Computed values

1. SrO₂ (Cmcm), uniaxial strain ε = +2.25% along [001]: r2SCAN meta-GGA maximum first-shell bond length around oxygen 1.495 Å, mean transverse strain ε_trans -0.503 %
2. TaNbB4 (Pmmm), 1 + 1 superlattice: GGA-PBEsol longitudinal sound velocity vl (polycrystalline) 7.887 km s⁻¹, speed of sound (shear waves, polycrystal) 4.752 km s⁻¹, Debye temperature derived from elastic moduli 750.4 K
3. GaCu₂Ba (R3̄m): SCAN formation energy -0.29 eV/atom
4. In₂AuAg (Amm2), keeping the AgZnIn₂ lattice: rev-vdW-DF2 density of states within about 0.2 eV of the Fermi energy 0.346 states/eV per atom
5. AlSb, uniaxial strain ε = +1% along [110]: rSCAN calculated energy band gap 1.41 eV [experiment: unstrained AlSb (sphalerite, F-43m): band gap 1.6 eV (298 K)]
6. Ba4BiTe2Br (I4/mmm), on the lattice of Sr4BiTe2Br: GAM calculated minimum direct band gap 0.253 eV
7. Hf₂N₂AtBr (C2/c): rVV10 volume per atom 24.0 Å³ per atom
8. SnTi₂CaSrO₈ (Cm): Hartree-Fock volume per atom 13.6 Å³ per atom
9. Al₃Co₄Ge (P4/mmm): HISS (remark: doubtful: the cells may be in different spin or electronic states, so their differences needn't come from the stated change) net magnetization 0.38 Bohr magnetons per atom
10. La3AuGa2 (P4/mmm), -2.25% biaxial strain in the (001) plane: HSE06 hybrid DFT (remark: without LO-TO splitting) top zone-centre optical mode 135 1/cm
11. Hf₂ScLu₃C₄ (C2): r2SCAN meta-GGA formation energy -0.68 eV/atom
12. Rb2PbCd2Se4 (C2/m): r2SCAN meta-GGA formation energy -0.99 eV/atom